According to MACE-MPA-0+D3(BJ) (machine-learned potential), Bi2S3Sb2Te3 (Cm) (-1% (010) biaxial strain) has an energy relative to the unstrained structure of 1.058 meV atom⁻¹ and a mean in-plane normal stress in the tension-positive convention of -0.606 GPa. At the r²SCAN level, a 2D form of GeSSe (εyy = +2.4%, other strain components zero, y in-plane and ⊥ shortest lattice vector) shows an energy relative to the unstrained structure of 4.676 meV atom⁻¹ and a uniaxial membrane stress (negative in compression) of 1.984 N/m. At the PET-OMat-S (machine-learned potential) level, TiMo2Ni9 (R3m) (+0.5% uniaxial strain along [0001]) shows an energy relative to the unstrained structure of 0.231 meV atom⁻¹ and a uniaxial stress σ (positive in tension) of 1.277 GPa. At the GGA-PBE level, cubic silver oxide (Pn-3m) (+1.2% shear, axes [001] and [110]) shows an energy relative to the unstrained structure of 0.026 meV atom⁻¹ and a shear stress σs of 0.028 GPa. At the MACE-MPA-0 (machine-learned potential) level, bismuth vanadate (P4/nbm) (+0.8% strain applied along the [100] axis) shows an energy relative to the unstrained structure of 0.225 meV atom⁻¹ and a uniaxial stress σ (positive in tension) of 0.690 GPa. At the PET-MAD-S 1.6 (machine-learned potential) level, AlGaHfMoO8 (Cm) (-1.2% (010) biaxial strain) shows an energy relative to the unstrained structure of 3.778 meV atom⁻¹ and a mean in-plane normal stress in the tension-positive convention of -4.151 GPa. According to GGA-PBE, Pb2ZrTiO6 (I4mm) (+2% uniaxial strain along [100]) has an energy relative to the unstrained structure of 2.501 meV atom⁻¹ and a uniaxial stress σ (positive in tension) of 2.974 GPa. At the GFN1-xTB (tight binding) level, fluorite-type CoSi2 (Fm-3m) (+0.5% uniaxial strain along [111]) shows an energy relative to the unstrained structure of 0.143 meV atom⁻¹ and a uniaxial stress σ (positive in tension) of 0.692 GPa. According to MACE-MPA-0 (machine-learned potential), barium titanium tin oxide (Ba2TiSnO6) (P4/mmm) (+2% strain applied along the [001] axis) has an energy relative to the unstrained structure of 3.271 meV atom⁻¹ and a uniaxial stress σ (positive in tension) of 3.702 GPa. At the PBE+D4 level, β-NaS (P63/mmc) (+0.5% uniaxial strain along [0001]) shows an energy relative to the unstrained structure of 0.082 meV atom⁻¹ and a uniaxial stress σ (positive in tension) of 0.242 GPa. At the GGA-PBEsol level, lanthanum yttrium aluminum oxide (LaYAl2O6) (R32) ((0001) biaxial strain, ε∥ = +2.4%, ε⊥ = 0) shows an energy relative to the unstrained structure of 17.66 meV atom⁻¹ and a mean in-plane normal stress in the tension-positive convention of 11.13 GPa. According to PBE+U, TiO2 (Fd-3m) (+1.5% biaxial strain in the (001) plane) has an energy relative to the unstrained structure of 1.960 meV atom⁻¹ and a mean in-plane normal stress in the tension-positive convention of 0.831 GPa. At the GFN1-xTB (tight binding) level, willemite-II Si3N4 (I-43d) (+2% biaxial strain in the (001) plane) shows an energy relative to the unstrained structure of 7.738 meV atom⁻¹ and a mean in-plane normal stress in the tension-positive convention of 5.923 GPa. At the r²SCAN+D3(BJ)-ATM level, InGaAl2N4 (I-4) (+1.2% uniaxial strain along [100]) shows an energy relative to the unstrained structure of 0.878 meV atom⁻¹ and a uniaxial stress σ (positive in tension) of 2.038 GPa. According to SevenNet-l3i5 (machine-learned potential), Al3As2Ga3P4 (Pmm2) (+2% [010] uniaxial strain, lateral dimensions fixed) has an energy relative to the unstrained structure of 3.479 meV atom⁻¹ and a uniaxial stress σ (positive in tension) of 2.530 GPa. According to MACE-MPA-0 (machine-learned potential), niobium tungsten carbide (NbW3C4) (Imm2) (-3% (100) biaxial strain) has an energy relative to the unstrained structure of 51.21 meV atom⁻¹ and a mean in-plane normal stress in the tension-positive convention of -26.16 GPa. At the PET-OMAD-S (machine-learned potential) level, nickel subsulfide (R32) (-0.8% strain applied along the [11-20] axis) shows an energy relative to the unstrained structure of 0.387 meV atom⁻¹ and a uniaxial stress σ (positive in tension) of -1.232 GPa. According to GGA-PBE, GeN8Si2Sn3 (Pm) ((001) biaxial strain, ε∥ = +2%, ε⊥ = 0) has an energy relative to the unstrained structure of 10.23 meV atom⁻¹ and a mean in-plane normal stress in the tension-positive convention of 5.922 GPa. At the GGA-PBE level, tin tungsten oxide (SnWO5) (Pmc21) (+1.6% (100) biaxial strain) shows an energy relative to the unstrained structure of -0.108 meV atom⁻¹ and a mean in-plane normal stress in the tension-positive convention of 0.295 GPa. According to PET-OMat-S (machine-learned potential), zirconium titanium nitride (ZrTi7N4) (Cm) ((001) biaxial strain, ε∥ = +2%, ε⊥ = 0) has an energy relative to the unstrained structure of 12.49 meV atom⁻¹ and a mean in-plane normal stress in the tension-positive convention of 7.955 GPa. At the GFN1-xTB (tight binding) level, Al4PAs3 (Amm2) (-2.4% biaxial strain in the (001) plane) shows an energy relative to the unstrained structure of 7.095 meV atom⁻¹ and a mean in-plane normal stress in the tension-positive convention of -2.271 GPa. According to r²SCAN, GeSb4Se8Sn (Cm) (+1.5% (010) biaxial strain) has an energy relative to the unstrained structure of 1.701 meV atom⁻¹ and a mean in-plane normal stress in the tension-positive convention of 0.621 GPa. According to EAM (force field), intermetallic W3Mo2 (Fmmm) ((001) biaxial strain, ε∥ = +2%, ε⊥ = 0) has an energy relative to the unstrained structure of 25.29 meV atom⁻¹ and a mean in-plane normal stress in the tension-positive convention of 12.16 GPa. At the GGA-PBEsol level, Co6Ge5SiZr (P6mm) (-1.5% (0001) biaxial strain) shows an energy relative to the unstrained structure of 7.230 meV atom⁻¹ and a mean in-plane normal stress in the tension-positive convention of -6.126 GPa.